With vdW-DF2, we obtain for Al2GeSb2SnTe8 (space group Pm) (at the lattice parameters of Sc2SnGeSb2Te8) (remark: doubtful: the gap is so narrow that the bands may be crossed or inverted) a calculated E_g^dir of 0.320 eV. With DFT-PBEsol, we obtain for Ge3Se12Sn2Zr (space group P1) a calculated E_g^dir of 1.004 eV. With DFT-HSE06, we obtain for B1 CdS (external pressure of 2.5 GPa) a calculated E_g^dir of 2.960 eV. Experiment gives CdS (hexagonal, P63mc) at ambient pressure a band gap of 2.42 eV. Calculations on Al2Li4S5Se3Tl2 (space group P1) with ωB97X yield a calculated E_g^dir of 7.183 eV. With HSE06+D3, we obtain for SrBi2O4 (strontium bismuth oxide) (space group R-3m) a calculated E_g^dir of 3.850 eV, a single-crystal elastic constant C11 of 120.6 GPa, a single-crystal elastic constant C12 of 98.45 GPa, a single-crystal elastic constant C13 of 13.41 GPa, a single-crystal elastic constant C33 of 31.64 GPa and a single-crystal elastic constant C44 of 0.24 GPa. With PBE0, we obtain for ordered MgS0.6Se0.4 (space group Immm) a calculated E_g^dir of 3.603 eV. With HSE06@PBE, we obtain for cubic CsPbF3 (space group Pm-3m) a calculated E_g^dir of 3.748 eV. With HSE06@PBE, we obtain for BrTe (space group P-1) (at the lattice parameters of TeI) a calculated E_g^dir of 1.609 eV. With HISS+SOC, we obtain for C8H5BrN2O6 (space group P-1) a calculated E_g^dir of 4.091 eV. Calculations on CdGeO8Zn5 (space group Immm) with PBEsol+D3(BJ) yield a calculated E_g^dir of 0.775 eV. Calculations on C4H7BrINTe2 (space group Cc) (at 6 GPa) with MS-B86bl yield a calculated E_g^dir of 1.760 eV. Calculations on F4H2Sr (space group Fddd) (at the lattice parameters of CaH2F4) with DFT-HSE06 yield a calculated E_g^dir of 10.42 eV. Calculations on Ca4Bi4O8IBr3 (space group Cm) (-0.5% biaxial strain in the (010) plane) with vdW-DF-C09 yield a calculated E_g^dir of 3.256 eV. Calculations on Cd3SSnTe3 (space group P3m1) ((11-20)-plane biaxial strain: +1.6%, cell clamped out of plane) with DFT-r2SCAN (remark: doubtful: the gap is so narrow that the bands may be crossed or inverted) yield a calculated E_g^dir of 1.445 eV. With DFT (LDA), we obtain for AsKNa2O4 (space group I222) (at the lattice parameters of KAg2AsO4) a calculated E_g^dir of 3.660 eV. With DFT-HSE06, we obtain for AgAlO4Si (space group I-4) a calculated E_g^dir of 4.428 eV.